DFT results

Compound, System, Method, Remark, Energy of the unreacted molecule adjacent to the bond vs. the isolated molecule and guest-free glass [eV]
Si28B24N54C8H10 model of amorphous SiBCN with 8 at.% hydrogen, "reaction Si-N + HF → Si-F + H-N of one molecule with one Si-N bond, one site chosen for a low TS energy: bond length 1.86 Å, Si under attack bound to 3 N and 1 C, departing N bound to 3 Si at 107° and 119° from the bond", rev-vdW-DF2 on r²SCAN+rVV10 geometries, not checked against measurements; the glass is a bond-switching model; this glass's gap and easiest reactions may be those of defects, -0.84
Si40C44H60 model of a-SiC:H at 42 at% H, "reaction Si-Si + NH3 → Si-NH2 + H-Si of one molecule with one Si-Si bond, Si–Si scission at a site chosen as representative, 2.33 Å bond, target Si bound to 1 H, 1 C and 2 Si, leaving-group Si to 3 C and 1 Si at 99°, 103° and 114° to the cleaved bond", rev-vdW-DF2 on r²SCAN+rVV10 geometries, not checked against measurements; the glass is a bond-switching model; other bonds change too, 1.05